ε1-tricopper germanide [#59] | PET-OMAD-S (machine-learned potential) | cell volume per atom 12 Å³ per atom